DFT results

## CaLaGe [P63/mmc]
r²SCAN+rVV10 results
magnetization M: 0.00 μB/atom